formula	symmetry	theory	energy difference ΔE with respect to the Pmma phase [meV/atom]
PdMo	Pm-3m	PET-OMAD-S (machine-learned potential)	475.8